1. cubic tantalum (space group Im-3m, #229), off-center H on Ta's site: RPBE + defect scattering theory residual resistivity per atomic percent in the dilute limit 5.81 μΩ cm per at.%
2. amorphous InGaZnO_x (In/Ga/Zn molar ratio 1/1/2), Zn atom (bonded to 4 O; 3.83 Å from the defect) at interstitial H (charge -1; as H on metal; nearest metals Ga at 1.6 Å, Ga at 2.4 Å, In at 2.4 Å, Zn at 2.5 Å and Zn at 3.2 Å): LAK on r2SCAN geometries (remark: such values missed their lab check; a learned potential made the glass; usually not the lowest form at this charge) zinc-67 quadrupolar coupling C_Q 28.4 MHz
3. orthorhombic Rh2Si (space group Pnma, #62), off-center O on Rh's site, Wyckoff 4c site of Rh, shortest interatomic distance 2.39 Å (to Si): LAK + defect scattering theory (remark: not checked against measurements) direction-averaged residual resistivity per atomic percent in the dilute limit 47.8 μΩ cm per at.%
4. gaseous Ga(iPr)2⁻, singlet, anion of: diisopropylgallium: ωB97X-D3(BJ) Ga Hirshfeld charge -0.14 e, Hirshfeld charge on each isopropyl ligand -0.43 e
5. amorphous In-Zn oxide (In:Zn = 1:1), In atom (bonded to 6 O at 2.11 to 2.54 Å), defect-free, quenched sample 1: r2SCAN with semicore states (remark: such values missed their lab check, which had only other elements; a learned potential made the glass) ¹¹⁵In quadrupole coupling C_Q (eQV_zz/h) 280 MHz
6. amorphous InGaZnO_x (In/Ga/Zn molar ratio 1/1/4), Ga atom (bonded to 4 O; 3.48 Å from the defect) at interstitial H (charge -1; as a hydroxyl; nearest metals In at 2.4 Å, Zn at 2.5 Å, In at 2.6 Å, Zn at 2.6 Å and Ga at 3.5 Å): LAK on r2SCAN geometries (remark: such values missed their lab check; a learned potential made the glass; it may ionize in a larger cell; metals trap two of the electrons, and in HSE06 such forms are almost never as stable as charge +1; the sign means little, as η is near 1) ⁷¹Ga C_Q 16.9 MHz
7. attack of HF2⁻ in water that breaks the Si-Si bond (SiH2-SiH2) of cyclic SiH2(SiH2)4 (an a-Si cluster model), 3 additional explicit water molecules, 1 M etchant, associative mechanism: ωB97M-V/SMD//B3LYP-D4 (remark: this method missed its lab check; no saddle was found, so a constrained structure stands in for it; in ωB97M-V/SMD it lies below a neighboring minimum, so is no barrier from that side) Gibbs free energy ΔG at 25 °C of the second transition state, in which the Si–Si bond breaks, referenced to infinitely separated reactants 77.7 kJ mol⁻¹
8. isolated neutral Zn–Xe atom pair, most stable electronic state found, E = 0 for the dissociated atoms: scalar-relativistic ωB97M-V (remark: not checked against measurements) interatomic potential at 0.3 Å 9710.7 eV, interatomic potential at 0.35 Å 6543.7 eV, interatomic potential at 0.4 Å 4610.1 eV, interatomic potential at 0.45 Å 3251.4 eV, interatomic potential at 0.5 Å 2330.6 eV, interatomic potential at 0.6 Å 1294.2 eV
9. isolated neutral P–W atom pair, lowest electronic state found, unrestricted calculation: scalar-relativistic ωB97M-V (remark: unlike r2SCAN's) net number of unpaired electrons at 1.2 Å 3, net number of unpaired electrons at 1.3 Å 3, net number of unpaired electrons at 1.6 Å 1
10. Ge on B's site beside a vacancy of N in free-standing monolayer h-BN: r2SCAN+rVV10 equilibrium charge state at midgap 0.00 e
11. P42/nmc-phase HfO2 whose cation sites are 6.25% Mg and whose O sites are 3.12% vacant, the vacancies compensating the dopant, Hf30Mg2O62 SQS supercell, one configuration, matched to the polar phase's (001) plane at 0% biaxial strain, own lowest-energy orientation: r2SCAN+rVV10 (remark: the tetragonal cell is distorted, and is tetragonal only on average) density 10.055 g/cm³, effective IR-active phonon frequency 236 1/cm
12. monoclinic hafnium oxide, Pb substitutional on Hf, ground-state structure at each charge state q: hybrid DFT (HSE06) (remark: the supercell may bias an open shell's anisotropy; not checked against measurements) formation energy change ΔE_form at the VBM for defect charge +1 and a -1.5% hydrostatic change in cell volume 92 meV, formation energy change ΔE_form at the VBM for defect charge +1 and a +1.5% hydrostatic change in cell volume -102 meV, ΔE_form (-2% biaxial strain, (001) plane, q = +1, E_F at VBM) 83 meV, ΔE_form (+2% biaxial strain, (001) plane, q = +1, E_F at VBM) -160 meV, ΔE_f (q = +1, E_F = E_VBM) at -1% strain under uniaxial stress along [100] 9 meV, ΔE_f (q = +1, E_F = E_VBM) at +1% strain under uniaxial stress along [100] -17 meV